First-principles data

La4SiAs2S in P2/m was studied in r2SCAN+rVV10, where its formation energy per atom equals -1.72 eV/atom.